{"compound": "cubic Pb2ScTaO6", "space_group": "Fm-3m", "system": "(100) surface", "method": "r²SCAN", "specific surface energy [J m-2]": 1.1}
{"compound": "BeGeN2 (010)", "space_group": "Pna21", "method": "r²SCAN", "specific surface energy [J m-2]": 2.1}
{"compound": "Hf2TiSi2", "space_group": "P4/mbm", "system": "(201) surface", "method": "GGA-PBEsol", "specific surface energy [J m-2]": 2.2}
{"compound": "cubic barium titanate (110)", "space_group": "Pm-3m", "method": "r²SCAN", "specific surface energy [J m-2]": 1.2}